Computed values

formula & symmetry & system & functional & remark & DOS near EF (about ±0.4 eV) [states/eV per atom] \\
\hline
Ti3Ni4 & R-3 & Pt substituting for Ni (8-fold site), 12.5% Pt & DFT (PBEsol) & - & 0.921 \\
Pt3PdSi4 (platinum palladium silicide) & P2_1/m, No. 11 & - & DFT (PBE) & - & 0.244 \\
Li4RhH4 (lithium rhodium hydride) & I4/m, No. 87 & point defect Pd_Rh, 1 in 4 & DFT (PBEsol) & - & 0.129 \\
Hf3Zr2N5 & R-3m & - & LAK & - & 0.311 \\
Zr3N2 (zirconium nitride) & R-3c, No. 167 & - & DFT (PBEsol) & - & 0.456 \\
Ti3Nb3Al2C4 & P3m1 & Hg substituting for Al (next to 6 Al and 6 Nb), 25% Hg & DFT-LDA & - & 0.361 \\
C15 Ir2Sc & - & - & DFT (PBEsol) & - & 0.759 \\
TaSeTe & R3m & - & DFT-LDA & doubtful & 0.687 \\
HfZr2N3 & P-3m1 & F substituting for N (next to 6 Zr), 8.33% F & DFT (PBEsol) & doubtful: the average over energy may be far from the value at the Fermi level itself, and can even change the other way & 0.334 \\
PdNiSi2 (palladium nickel silicide) & Pmn2_1, No. 31 & - & DFT (PBEsol) & - & 0.287 \\
Nb4AlC3 (niobium aluminum carbide) & P6_3/mmc, No. 194 & point defect Si_Al, 16.7% Si & DFT (PBE) & - & 0.328 \\
CN6Ti7 & R-3m, No. 166 & point defect Zr_Ti (site 2 of 4), 14.3% Zr & DFT (PBEsol) & - & 0.376 \\
ThCr2Si2-type BaRu2As2 & I4/mmm & - & DFT (PBE) & - & 0.415 \\
Pt2S2SeTe & Pm & - & r2SCAN meta-GGA & doubtful: the k-mesh, or the interpolation on it, may be too coarse & 0.227 \\
HfTa2NbN4 (hafnium tantalum niobium nitride) & P-6m2, No. 187 & - & TPSS & - & 0.227 \\
tetragonal tungsten silicide & I4/mmm, No. 139 & under -2.4% of biaxial strain in the (001) plane & DFT (PBEsol) & - & 0.150 \\